Computed values

crystal	system	theory	remark	result
α-cristobalite SiO2(101) with 4.9 Si-H per nm²	etch step (*O)3SiH + HCl(g) → (*O)3SiCl + H2(g) (HCl replacing H), 1.63 nm² cell	RPBE//r2SCAN+rVV10	not checked against measurements	E_ads of the reactant (negative if bound) 0.07 eV; reaction energy ΔEr (free reactants → free products) -0.70 eV; E(adsorbed products) − E(separated reactants) -0.65 eV; desorption energy E_des of the volatile product -0.05 eV
otherwise H-covered Si(001)-2×1	reaction Si2Cl6(g) → SiCl3* + SiCl3* (dissociative adsorption) at the two atoms of one dimer (bare Si and bare Si), 2.36 nm² cell	rev-vdW-DF2//r2SCAN+rVV10	not checked against measurements	reactant adsorption energy (negative if bound) -0.52 eV; reaction energy relative to the separated reactants -2.81 eV
Si0.5Ge0.5(100)-(2×1), with one F on each dimer atom	etch step (*GeF)(*Si)2SiF + HF(g) → (*Si)2SiF2 + *GeHF (HF breaking the Si-Ge dimer bond), at the Si that starts bonded to F at 1.60, Si at 2.35, Si at 2.36 and Ge at 2.47 Å, whose 2.47 Å bond breaks, 1.22 nm² cell	HSE06-D3(BJ)//r2SCAN+rVV10	not checked against measurements; one random arrangement of the alloy	E_ads of the reactant (negative if bound) -0.36 eV; reaction energy from separated reactants to product -1.51 eV